Simulation summary

[DFT (PBE)] RuNiAg2 [R3m], on the lattice of RuNiCu2: in-plane ρλ product = 6.223 10⁻¹⁶ Ω m², c-axis resistivity–mean free path product = 13.46 10⁻¹⁶ Ω m²
[DFT (PBEsol)] PtAgCu2 [R3m], using the NiAgCu2 cell parameters: in-plane ρλ product = 7.153 10⁻¹⁶ Ω m², c-axis resistivity–mean free path product = 11.33 10⁻¹⁶ Ω m²
[DFT (PBEsol)] NiCu2Zn [P4/mmm], at 6 GPa: in-plane ρλ product = 9.282 10⁻¹⁶ Ω m², c-axis resistivity–mean free path product = 17.77 10⁻¹⁶ Ω m²
[DFT (LDA)] L10 AuCu, P = 6 GPa: in-plane ρλ product = 7.976 10⁻¹⁶ Ω m², c-axis resistivity–mean free path product = 8.942 10⁻¹⁶ Ω m²
[DFT (PBE)] LaGa2 [P6/mmm], using the YGa2 cell parameters: in-plane ρλ product = 14.05 10⁻¹⁶ Ω m², c-axis resistivity–mean free path product = 23.16 10⁻¹⁶ Ω m²
[DFT (PBEsol)] TiTaC2 [R-3m]: in-plane ρλ product = 9.532 10⁻¹⁶ Ω m², c-axis resistivity–mean free path product = 9.084 10⁻¹⁶ Ω m²
[DFT (PBE)] EuGe2-type CaSi2 [P-3m1]: in-plane ρλ product = 29.91 10⁻¹⁶ Ω m², c-axis resistivity–mean free path product = 53.84 10⁻¹⁶ Ω m²
[DFT (PBE)] TaInS2 [P-6m2]: in-plane ρλ product = 18.15 10⁻¹⁶ Ω m², c-axis resistivity–mean free path product = 33.96 10⁻¹⁶ Ω m²
[PBE+D3(BJ)] CdI2-type TiTe2: in-plane ρλ product = 15.94 10⁻¹⁶ Ω m², c-axis resistivity–mean free path product = 46.66 10⁻¹⁶ Ω m²
[DFT (PBE)] ordered Ta0.5Nb0.5C [P-3m1]: in-plane ρλ product = 13.57 10⁻¹⁶ Ω m², c-axis resistivity–mean free path product = 8.266 10⁻¹⁶ Ω m²
[DFT (PBE)] TaC2 [P6/mmm], on the lattice of TaB2: in-plane ρλ product = 4.245 10⁻¹⁶ Ω m², c-axis resistivity–mean free path product = 4.870 10⁻¹⁶ Ω m²
[DFT (PBEsol)] α-Ti [P63/mmc]: in-plane ρλ product = 12.37 10⁻¹⁶ Ω m², c-axis resistivity–mean free path product = 9.752 10⁻¹⁶ Ω m²
[DFT (PBE)] D022 TiAl3 [I4/mmm]: in-plane ρλ product = 14.19 10⁻¹⁶ Ω m², c-axis resistivity–mean free path product = 14.94 10⁻¹⁶ Ω m²
[DFT (PBEsol)] TaPbSe2 [P-6m2], P = 4 GPa: in-plane ρλ product = 13.39 10⁻¹⁶ Ω m², c-axis resistivity–mean free path product = 53.41 10⁻¹⁶ Ω m²
[PBE+D3(BJ)] 1T-TiSe2 [P-3m1], P = 1 GPa: in-plane ρλ product = 23.32 10⁻¹⁶ Ω m², c-axis resistivity–mean free path product = 48.60 10⁻¹⁶ Ω m²
[DFT (PBE)] Mo2CuAl [P4/mmm]: in-plane ρλ product = 8.388 10⁻¹⁶ Ω m², c-axis resistivity–mean free path product = 12.88 10⁻¹⁶ Ω m²